PBEsol predicts that the band of the bend of CH bonded to two C and Ru (mixed with the C-C stretch of CH bonded to two C and Ru; the 4th highest in wavenumber of 7 such; 6 modes per cell) at the reacting site after the step RuCp2 → Ru(C5H5)* + C5H5* on bare Ru(0001) (1.0 nm² cell) (remark: such values missed their lab check in r2SCAN+rVV10; the product may have lower forms) has an intensity-weighted band center in the harmonic approximation of 1018 cm-1. r²SCAN+rVV10 gives the band of the Si-Cl stretch of Cl bonded to Si (one mode per cell) at the reacting site after the step SiHCl3(g) → SiHCl2* + Cl* (at the two atoms of one dimer (bare Si and bare Si)) on otherwise Cl-covered Si(001)-2×1 (2.4 nm² cell) (remark: the product may have lower forms) an ω$_{harm}$ of 534 cm-1 and a vibrational wavenumber in the harmonic approximation with hydrogen exchanged for deuterium of 534 cm-1.